Simulation summary

LAK on r²SCAN geometries run on amorphous Ga-Zn oxide (Ga:Zn = 2:1), O atom (bonded to 2 Ga and 1 Zn; 3.81 Å from the defect) at interstitial H (charge +1; as a hydroxyl; nearest metals Ga at 2.2 Å, Ga at 2.3 Å, Ga at 2.6 Å, Ga at 2.8 Å and Ga at 3.4 Å) (remark: such values missed their lab check; a learned potential made the glass) finished: ¹⁷O QCC (C_Q) = 4.63 MHz
r2SCAN run on Ni2 Si1 (Pnma, #62), O hopping between interstitial positions, highest-lying saddle-point configuration for oxygen migration in the [010] direction, with 1 Si and 2 Ni beside the migrating atom finished: partial charge on oxygen from Bader analysis = -1.38 e, Bader atomic volume of oxygen = 8.8 Å³
B3LYP-D4/C-PCM with no outer waters run on [Cr(C₃H₄N₂)(H₂O)₅]3+ (solvent: water), octahedral, quartet, ligand bound by 1 ring N, protonated at ring N; ligand, in any protonation state: pyrazole finished: O–H bond length for the most positively charged H = 0.975 Å, zero-point vibrational energy (ZPVE) = 526.6 kJ/mol, CN(Cr) = 6
TASK run on O vacancy close to the Al₀.₂₅Ga₀.₇₅N(0001)/Al₂O₃ interface, depth 2.7 Å in a-Al₂O₃ from interface 1 with the Ga face (0001) of Al₀.₂₅Ga₀.₇₅N, site with 4 Al neighbours (remark: one site in one model; includes a wider rearrangement of the stack; not converged with the cell's size; a lower structure may be missing; the same calculation in HSE06 missed its lab check) finished: defect transition level (+2/0) above E_V of Al₀.₂₅Ga₀.₇₅N = 3.29 eV
RPBE run on the Al adatom on Sc-terminated CsCl-type ScAl(111), ideal cut, lowest-energy termination (remark: the same calculation in r2SCAN missed its lab check on pure metals' adatoms; this ideal face wouldn't be stable in equilibrium) finished: migration energy = 0.86 eV
scalar-relativistic ωB97M-V run on isolated neutral He–Ar atom pair, lowest electronic state found, relative to the separated-atom limit (remark: the same calculation in r2SCAN missed its lab check on noble gases' repulsion below 80 eV) finished: V(r = 0.05 Å) = 7410.2 eV, V(r = 0.07 Å) = 4743.7 eV, V(r = 0.1 Å) = 2836.8 eV, V(r = 0.125 Å) = 2006.3 eV, V(r = 0.15 Å) = 1492.9 eV, V(r = 0.2 Å) = 921.3 eV
B2GP-PLYP-D3(BJ)//ωB97X-D3(BJ) run on gas-phase dissociative ionization e⁻ + AlMe2(NCO) → AlMe(NCO) + CH3⁺ + 2 e⁻ (remark: not checked against measurements) finished: thermochemical threshold at 0 K = 13.28 eV
LAK + Boltzmann transport with a constant mean free path run on In4 Pd2 Y5 (Pbam, #55), r2SCAN cell and atomic positions, with b > a > c (remark: not checked against measurements) finished: Δρ_⊥/ρ_0 (orbital, averaged over three axes, Bλ = 100 T·nm) = 3.4 %, Δρ_⊥/ρ_0 (orbital, averaged over three axes, Bλ = 1000 T·nm) = 73 %, orbital LMR at B × MFP = 100 T nm (mean of three axes) = 1.4 %, orbital LMR at B × MFP = 1000 T nm (mean of three axes) = 19 %
BEEF-vdW on rescaled rev-vdW-DF2 geometries run on single substitutional Mo impurity in the surface plane of Pd(111) (remark: the same calculation in rev-vdW-DF2 missed its lab check on pure metals) finished: E_sub (Mo replacing Pd, solid Mo and Pd as references) = -0.18 eV, segregation energy E_seg with respect to the same type of site at a depth of 4.5 Å (negative if this site is favoured) = 0.83 eV
a collision-limit estimate on PBE0-D3(BJ) run on gas-phase reaction Sr(iPr-fmd)2 → Sr(iPr-fmd) + iPr-fmd, iPr-fmd: N,N'-diisopropylformamidinato (remark: not checked against measurements) finished: log10 of an upper bound on the high-pressure rate constant in s⁻¹ at 200 °C = -24.1, log10 of an upper bound on the high-pressure rate constant in s⁻¹ at 300 °C = -16.2, log10 of an upper bound on the high-pressure rate constant in s⁻¹ at 400 °C = -10.7
CCSD(T)//ωB97X-D3(BJ) run on reaction PbOF₂(g) + e⁻ → PbF₂⁺(g) + O⁻(g) + e⁻ (remark: not checked against measurements) finished: thermochemical threshold at 0 K = 10.78 eV
HSE06 on r²SCAN geometries run on a-InGaZnO₄ (cooling rate 3 K/ps), In atom (neighbours O at 2.07, 2.10, 2.15, 2.19, 2.32 and 2.39 Å; nearest metal In at 3.20 Å; 3.29 Å from the defect) at interstitial H (charge 0; as H on metal; nearest metals Zn at 1.7 Å, Zn at 1.7 Å, Ga at 2.8 Å, In at 3.1 Å and In at 3.2 Å) (remark: a learned potential made the glass; the structure isn't a minimum in HSE06; this form is never the stable one in HSE06) finished: integrated s spin density within the atom's PAW sphere = -0.002 electrons, atomic p spin population (PAW sphere) = -0.002 electrons, atomic d spin population ρ_d within the PAW radius = 0.001 electrons
HSE06 run on anatase (TiO₂), Cu substituting for Ti, charge +1, spin 2, about Cs symmetry, nucleus: O with 3 Ti at 1.90 to 2.04 Å, 3.87 Å from the atom with the most spin, mean of 2 alike (remark: a lower, rearranged state exists) finished: ¹⁷O A-tensor eigenvalue of smallest magnitude = -0.61 MHz, intermediate-magnitude principal value of the ¹⁷O hyperfine tensor = -1.28 MHz, largest-magnitude principal value of the ¹⁷O hyperfine tensor = -7.00 MHz, core-polarization contribution to the ¹⁷O isotropic hyperfine coupling constant = 1.89 MHz
DD-PBE0 on HSE06 geometries run on monoclinic ZrO2 (P21/c), Cu on Zr's site, charge -2, spin 1/2, about C1 symmetry, nucleus: Cu with 4 O at 1.91 to 2.10 Å, part of the defect and with the most spin (remark: not checked against measurements) finished: nuclear quadrupole coupling constant e²qQ/h of ⁶³Cu = 68.3 MHz
a collision-limit estimate on ωB97M-V//PBE0-D3(BJ) with Lindemann falloff run on the gas-phase reaction HCl → Cl + H (remark: not checked against measurements) finished: upper bound on the rate constant as log10(k/s⁻¹), 300 °C, 100 Pa N₂ = -32.0
harmonic transition-state theory on r²SCAN+rVV10//rev-vdW-DF2 run on CH₂CH(ads) → CH₂C(ads) + H(ads) on Si-terminated tetragonal WSi₂(112) (remark: the same calculation in rev-vdW-DF2 missed its lab check on barriers; the barrier may be too low, as DFT didn't follow the whole path) finished: log10 of the rate constant of the forward reaction in s⁻¹ at 200 °C = 3.1, log10 of the rate constant of the forward reaction in s⁻¹ at 300 °C = 4.9, log10 of the rate constant of the forward reaction in s⁻¹ at 400 °C = 6.1